| Formula | Symmetry | Functional | Result |
|---|---|---|---|
| ordered ZrTiGe₀.₅Si₀.₅ | P4mm, No. 99 | DFT (r2SCAN) | quadrupole coupling size (Ge) 3.56 MHz; highest NQR line (Ge) 0.594 MHz; field gradient Vzz (Si) -0.61 ×10²¹ V/m²; field gradient's asymmetry (Si) 0.00 |
| La5Sb2NSe | P4/mmm | r2SCAN+rVV10 | quadrupole coupling size (N) 2.99 MHz; highest NQR line (N) 2.24 MHz; field gradient Vzz (Se) -12.7 ×10²¹ V/m²; field gradient's asymmetry (Se) 0.00 |
| ZnSbF₇ | Imma, No. 74 | DFT (r2SCAN) | quadrupole coupling size (Sb) 170 MHz; highest NQR line (Sb) 50.7 MHz |
| Ba2ZrSe2S2 | I4/mmm | r2SCAN+rVV10 | quadrupole coupling size (Zr) 9.74 MHz; highest NQR line (Zr) 2.92 MHz; field gradient Vzz (Se) -0.042 ×10²¹ V/m²; field gradient's asymmetry (Se) 0.00; field gradient Vzz (S) -0.54 ×10²¹ V/m²; field gradient's asymmetry (S) 0.96 |
| Zr2AlGe | P21/m | DFT (r2SCAN) | quadrupole coupling size (Ge) 7.68 MHz; highest NQR line (Ge) 1.25 MHz |
| Hf2ZrFe4Si4 | Immm | DFT (r2SCAN) | quadrupole coupling size (Zr) 15.7 MHz; highest NQR line (Zr) 4.67 MHz; field gradient Vzz (Fe) -4.18 ×10²¹ V/m²; field gradient's asymmetry (Fe) 0.22 |
| AuInS | P2₁/c, No. 14 | DFT (r2SCAN) | quadrupole coupling size (S) 6.16 MHz; highest NQR line (S) 3.40 MHz |
| CaMnFeF₆ | P4₂nm, No. 102 | r2SCAN+U | quadrupole coupling size (Mn) 24.1 MHz; highest NQR line (Mn) 7.00 MHz; field gradient Vzz (Fe) 18.3 ×10²¹ V/m²; field gradient's asymmetry (Fe) 0.24 |
| Sr2Ca3As3 | P63/mcm | r2SCAN+rVV10 | quadrupole coupling size (Ca) 3.82 MHz; highest NQR line (Ca) 0.773 MHz; field gradient Vzz (As) 4.85 ×10²¹ V/m²; field gradient's asymmetry (As) 0.53; quadrupole coupling size (As) 36.5 MHz; highest NQR line (As) 19.1 MHz |
| ZnBeGe2N4 | I-4 | DFT (r2SCAN) | quadrupole coupling size (Be) 0.141 MHz; highest NQR line (Be) 0.071 MHz; field gradient Vzz (N) 3.59 ×10²¹ V/m²; field gradient's asymmetry (N) 0.99; quadrupole coupling size (N) 1.77 MHz; highest NQR line (N) 1.77 MHz |
| KSrHgI5 | C2/c | r2SCAN+rVV10 | quadrupole coupling size (Sr) 30.5 MHz; highest NQR line (Sr) 5.06 MHz |
| KCu₂HfBr₈ | P1̄, No. 2 | r2SCAN+U+rVV10 | quadrupole coupling size (Cu) 32.1 MHz; highest NQR line (Cu) 17.2 MHz; field gradient Vzz (Hf) -16.7 ×10²¹ V/m²; field gradient's asymmetry (Hf) 0.39; quadrupole coupling size (Hf) 1360 MHz; highest NQR line (Hf) 287 MHz |
| Rb₂PdCrS₄ | Fddd, No. 70 | r2SCAN+rVV10 | quadrupole coupling size (Cr) 10.6 MHz; highest NQR line (Cr) 5.39 MHz; field gradient Vzz (S) -5.54 ×10²¹ V/m²; field gradient's asymmetry (S) 0.54; quadrupole coupling size (S) 9.30 MHz; highest NQR line (S) 4.87 MHz |
| Mn₂Sb₃ | R3̄c, No. 167 | DFT (r2SCAN) | quadrupole coupling size (Sb) 318 MHz; highest NQR line (Sb) 94.0 MHz |
| CuGaTe₄Cl₄ | P2₁/c, No. 14 | r2SCAN+rVV10 | quadrupole coupling size (Ga) 22.3 MHz; highest NQR line (Ga) 11.3 MHz |
| BiMnTeO6 | P21/c | r2SCAN+U | quadrupole coupling size (Mn) 30.1 MHz; highest NQR line (Mn) 8.43 MHz; field gradient Vzz (Te) 5.46 ×10²¹ V/m²; field gradient's asymmetry (Te) 0.27 |
| LaSc₂Co₉ | R3̄m, No. 166 | DFT (r2SCAN) | quadrupole coupling size (Sc) 3.15 MHz; highest NQR line (Sc) 0.675 MHz |
| C₂₀H₂₂F₆S₂Sb | P1̄, No. 2 | r2SCAN+rVV10 | quadrupole coupling size (S) 28.6 MHz; highest NQR line (S) 15.2 MHz |
| BaPdAg2 | Cmcm | DFT (r2SCAN) | quadrupole coupling size (Pd) 166 MHz; highest NQR line (Pd) 49.4 MHz; field gradient Vzz (Ag) 8.66 ×10²¹ V/m²; field gradient's asymmetry (Ag) 0.10 |
| Cs₃I₂Cl | P3̄m1, No. 164 | r2SCAN+rVV10 | quadrupole coupling size (Cl) 1.42 MHz; highest NQR line (Cl) 0.711 MHz |
| Sr₂Pd₃InGe₄ | P4̄m2, No. 115 | DFT (r2SCAN) | quadrupole coupling size (In) 92.3 MHz; highest NQR line (In) 15.4 MHz |
| Li₂CaCeBr₈ | P1̄, No. 2 | r2SCAN+rVV10 | quadrupole coupling size (Ca) 2.02 MHz; highest NQR line (Ca) 0.411 MHz; field gradient Vzz (Ce) 8.56 ×10²¹ V/m²; field gradient's asymmetry (Ce) 0.55 |
| HfTi2Mo | P4/mmm | DFT (r2SCAN) | quadrupole coupling size (Ti) 10.1 MHz; highest NQR line (Ti) 2.17 MHz; field gradient Vzz (Mo) 6.76 ×10²¹ V/m²; field gradient's asymmetry (Mo) 0.00; quadrupole coupling size (Mo) 3.60 MHz; highest NQR line (Mo) 1.08 MHz |
| Ra₂Ca₂Bi₂S | I4/mmm, No. 139 | r2SCAN+rVV10 | quadrupole coupling size (S) 1.95 MHz; highest NQR line (S) 0.975 MHz |
| ZnMnAlS₄ | Imma, No. 74 | DFT (r2SCAN) | quadrupole coupling size (Mn) 11.0 MHz; highest NQR line (Mn) 3.28 MHz; field gradient Vzz (Al) -0.65 ×10²¹ V/m²; field gradient's asymmetry (Al) 0.48; quadrupole coupling size (Al) 2.29 MHz; highest NQR line (Al) 0.659 MHz |
| CaMg₆Al | Amm2, No. 38 | DFT (r2SCAN) | quadrupole coupling size (Al) 6.91 MHz; highest NQR line (Al) 1.98 MHz |
| Pt2CuAl | P4/mmm | DFT (r2SCAN) | quadrupole coupling size (Al) 1.30 MHz; highest NQR line (Al) 0.391 MHz |
| Ti₂Cr₂AlC₃ MAX phase | - | DFT (r2SCAN) | quadrupole coupling size (Cr) 5.22 MHz; highest NQR line (Cr) 2.66 MHz; field gradient Vzz (Al) -4.14 ×10²¹ V/m²; field gradient's asymmetry (Al) 0.00; quadrupole coupling size (Al) 14.7 MHz; highest NQR line (Al) 4.41 MHz |
| BaMoF5 | P212121 | r2SCAN+U | quadrupole coupling size (Mo) 1.86 MHz; highest NQR line (Mo) 0.550 MHz |
| In₂GeSe₄ | C2/m, No. 12 | r2SCAN+rVV10 | quadrupole coupling size (Ge) 6.72 MHz; highest NQR line (Ge) 1.07 MHz |
| BaRh₂InGa | P4/nmm, No. 129 | DFT (r2SCAN) | quadrupole coupling size (In) 9.67 MHz; highest NQR line (In) 1.61 MHz; field gradient Vzz (Ga) -2.89 ×10²¹ V/m²; field gradient's asymmetry (Ga) 0.00; quadrupole coupling size (Ga) 11.9 MHz; highest NQR line (Ga) 5.97 MHz |
| BaNi2Zn | Pmma | DFT (r2SCAN) | quadrupole coupling size (Zn) 17.9 MHz; highest NQR line (Zn) 4.93 MHz |